Simulation summary

* Ti2AlC (space group P6_3/mmc), F bound to the Al vacancy, F neighboring 3 Ti, incl. Al vacancy formation, μ_F from HF with H2 as product, μ_Al from pure Al: r²SCAN (remark: not checked against measurements) E_sol (no ZPE) 0.88 eV, zero-point-corrected energy of solution ΔE_sol 0.82 eV
* S vacancy near the interface of amorphous Al2O3 on single-layer MoS2, 1.5 Å into the monolayer MoS2 from interface 1, at a site bonded to 3 Mo, Fermi level at the VBM of monolayer MoS2, against orthorhombic S8: HISS (remark: one site in one model; a broken-symmetry spin state; not checked against measurements) ΔH_f (q = -1) 4.32 eV
* As vacancy with added H near the interface of Al2O3 on cation-terminated In0.5Ga0.5As(001), 2.0 Å below interface 1 on the In0.5Ga0.5As side, top Al2O3/cation-terminated In0.5Ga0.5As(001) interface: HSE06 (remark: one site in one model; one charge is only metastable; the passivant doesn't stay bonded at the defect; includes a wider rearrangement of the stack; its depth differs with its charge; this method missed its lab check) (+4/+2) charge transition level above the VBM of In0.5Ga0.5As -0.15 eV, (+1/0) charge transition level above the VBM of In0.5Ga0.5As -0.02 eV
* YAG (Y3Al5O12), point defect K_Al, Wyckoff 16a site with 6 O neighbours, mean distance 1.92 Å, chemical potentials set to the elemental phases: rev-vdW-DF2 with HSE06 band edges (remark: a lower state may be missing; not converged with the cell's size; not checked against measurements) formation energy with the Fermi level at midgap 8.08 eV, defect charge state q (E_F at midgap) -2 e